Task: estimate the transition-state theory on rev-vdW-DF2//r²SCAN+rVV10 (no better than guessing on published processes) result for the initial uptake of bis(tert-butylimido)bis(dimethylamido)molybdenum after the inhibitor 3-hexyne (100 Pa; a layer with a one-molecule gap in each cell wherever it stays) on bare TiN(100) vs. a-Al₂O₃, σ(OH) = 7.2 nm⁻² (under 10 Pa of precursor) (remark: this method missed its lab check on sticking probabilities; first steps on ideal surfaces, not a film's selectivity; one patch of a glass that a learned potential made; the slab has a lower form; this approach missed its lab check on selectivity; uptake on TiN(100) is rough).
Answer: log10 of the uptake rate on TiN(100) over that on Al₂O₃ at 150 °C 0.2